Q: What does r²SCAN+U give for Cr5F13 (P21/m)?
A: The D_calc is 3.77 g/cm³ and the energy relative to the most stable decomposition products is 33 meV atom⁻¹.

Task: estimate the DFT-PBE result for CaB2O3F2 (P31m).
Answer: D_calc 3.14 g/cm³, energy relative to the most stable decomposition products 67 meV atom⁻¹ and crystal binding energy relative to isolated atoms 6.14 eV atom⁻¹

Task: estimate the DFT-r2SCAN result for NaBrF6 (R-3).
Answer: D_calc 3.10 g/cm³ and crystal binding energy relative to isolated atoms 2.46 eV atom⁻¹

Q: What does DFT-r2SCAN give for sulvanite Cu3NbS4 (P-43m)?
A: The D_calc is 4.14 g/cm³, the energy relative to the most stable decomposition products is -70 meV atom⁻¹ and the crystal binding energy relative to isolated atoms is 4.46 eV atom⁻¹.